Within HSE06 hybrid DFT, VCaNaO4 (#63) is found to have a calculated least direct gap of 5.34 eV.